Calculations on V3Se4 [P-1] with r²SCAN (remark: doubtful: it relaxed to a cell whose proportions differ from the given one's by over 8%) yield a magnetic moment per atom of 0.57 μB/atom.